| Crystal | Space group | System | Method | Effective mass of electrons [m_e] |
|---|---|---|---|---|
| Na₂HgO₂ | I4/mmm, no. 139 | (001) in-plane biaxial strain of +2.4% | GLLB-SC | 0.75 |